## thorium iridium germanide (ThIrGe₂) (space group Immm, orthorhombic), (001) surface plane
DFT-r2SCAN results
adsorption energy of whole CH4 in r2SCAN: -0.17 eV

## Sc-Cu-Sn compound ScCuSn (space group P6₃mc, hexagonal), (101̄2) surface plane
DFT-r2SCAN results
adsorption energy of whole CH4 in r2SCAN: -0.23 eV